Calculated properties

GGA-PBEsol predicts that KNa2SbO4 [P2/c] has a bulk modulus K of 70 GPa.